Calculated properties

Sn4Pb2CaBa2 [#12] | r2SCAN+rVV10 | formation energy -0.60 eV per atom